First-principles data

r2SCAN+rVV10//rev-vdW-DF2 gives the reaction Ir(hfac)(CO)2* + O* → Ir(CO)2* + CF3C(O)2CHC(CF3)O* on Ir(100) (hfac: hexafluoroacetylacetonate) (remark: the same calculation in rev-vdW-DF2 missed its lab check; only an estimate, as no saddle converged) a transition-state energy relative to the separately adsorbed reactants of 1.54 eV.
RPBE//rev-vdW-DF2 predicts that the reaction CH3CH2OH* + F* → CH3CH2O* + HF* on Rh(111) precovered with 9.9 F per nm² (1.01 nm² cell) has a transition-state energy relative to the separately adsorbed reactants of 0.68 eV.